Calculated properties

The (100) surface of S4N2 (space group P42nm) was studied in the study of adsorption in HSE06 (starting from r2SCAN+rVV10's structures), where its adsorption energy of CO by HSE06 equals -0.02 eV.